Calculated properties

a-InGaZnO4 (cooling rate 3 K/ps), O atom (bonded to 1 In, 1 Ga and 1 Zn; to 2 In, 1 Ga and 1 Zn without the defect; 2.91 Å from the defect) at an O vacancy holding two H (charge 0; as two H on metals; the missing O was bonded to 1 In, 1 Ga and 1 Zn; nearest metals Zn at 2.1 Å, In at 2.1 Å, Zn at 2.7 Å, Ga at 3.0 Å and Ga at 3.1 Å) by HSE06 on r²SCAN geometries (remark: such values missed their lab check; a learned potential made the glass) => ¹⁷O C_Q 5.77 MHz